Computed values

formula; space group; method; E_form [eV atom⁻¹]; experiment
Cd2Os(CN)6; P-31m; r2SCAN meta-GGA; 0.1; -
LaLuOSe2; P21/m; r2SCAN+rVV10; -2.9; -
SrNi5Ga3; Cmcm; r2SCAN meta-GGA; -0.3; -
TiS; R-3m; DFT (PBE); -1.4; TiS (P63/mmc): formation enthalpy = -65 kcal/mol (298 K)
Y2Se3; Fddd; r2SCAN+rVV10; -2.2; -
TaGaSr₂O₆; Fm3̄m, No. 225; DFT (PBE); -2.7; -
VMnBeO₇; P2₁, No. 4; DFT (PBE); -1.9; -
ThCo2Sn2; P4/nmm; r2SCAN meta-GGA; -0.3; -
Ti₃U₂Si₄; P2₁/c, No. 14; r2SCAN meta-GGA; -0.7; -
Ag₅NaF₄; I4mm, No. 107; HSE06 hybrid DFT; -1.1; -
CsTaSe3; P63mc; r2SCAN+rVV10; -1.2; -
Mo2GaC MAX phase; P63/mmc; DFT (PBE); -0.1; -
PdTlNaF₆; P3̄1c, No. 163; r2SCAN meta-GGA; -2.0; -
MnLiSb; P4/nmm, No. 129; r2SCAN+rVV10; -0.4; -
OsNaO₃; Pnma, No. 62; DFT (PBE); -1.3; -
RbScO2; P63/mmc; r2SCAN meta-GGA; -2.9; -
Ru₇Sc₄Si₆; Im3̄m, No. 229; r2SCAN meta-GGA; -0.8; -
Be₁₂NiNa; Fm3̄c, No. 226; r2SCAN+rVV10; 0.1; -
Li2Mg3Si2; R3m; r2SCAN meta-GGA; -0.2; -
CrK₂Se₂; Immm, No. 71; DFT (PBE); -0.8; -
BiIn; P4/nmm, No. 129; r2SCAN+rVV10; 0.0; -
EuSrS₂; R3̄m, No. 166; r2SCAN+rVV10; -2.5; -
(H3P2O2Cl3)(HCl)2; P1; r2SCAN+D3; -0.9; -
YMn2O4; P2/m; r2SCAN+U; -2.7; -